Sc2Co5NiB4 [Cmmm] by r2SCAN meta-GGA => average distance from Ni to its 4 nearest neighbors 2.050 angstrom